Computed values

Q: What does DFT-r2SCAN give for CaLa₂Ga₆ (P6/mmm, No. 191)?
A: The perceptual lightness L* is 72, the a* (CIELAB colour) is 2, the b* is -2 and the chroma C* is 3.